Ca2ScPaS6 (No. 14) was studied in DFT (r2SCAN), where its theoretical least direct gap with spin-orbit coupling equals 2.01 eV. Within r²SCAN+U, Rb2GaPu3O12 (C2/m) is found to have a quadrupole coupling size (Ga) of 25.9 MHz and a highest NQR line (Ga) of 12.9 MHz. Sr2Co5B4 (Fmmm) was studied in DFT (r2SCAN), where its mean field temperature equals 11 K, its Curie Weiss temperature equals -16 K and its magnon bandwidth equals 71 meV. Within DFT (r2SCAN), Sr3Ge3Si (No. 12) is found to have a reflectance (450 nm) of 44 %, a reflectance (550 nm) of 42 %, a reflectance (633 nm) of 43 % and a reflectance (650 nm) of 43 %. C8H7ClO (No. 19) was studied in r²SCAN+rVV10, where its electron effective mass equals 3.20 m_e. Within DFT (r2SCAN), Zr2TiSn (No. 123) is found to have a quadrupole coupling size (Ti) of 15.6 MHz, a highest NQR line (Ti) of 3.34 MHz, a field gradient Vzz (Sn) of -2.15 ×10²¹ V/m² and a field gradient's asymmetry (Sn) of 0.00. Within DFT (r2SCAN), Ca2Ir3ZnSi4 (P-4m2) is found to have an interband ε2 (3 eV) of 8.7 and an interband ε2 (5 eV) of 6.3. Zr2FeCu (Fm-3m) was studied in DFT (r2SCAN), where its unscreened plasma energy of free electrons equals 4.49 eV, its lowest plasmon equals 14.87 eV, its sunlight absorbed by an opaque piece equals 43 %, its daylight through a 10 nm film equals 30 % and its mean interband ε2 from 800 to 2500 nm equals 32.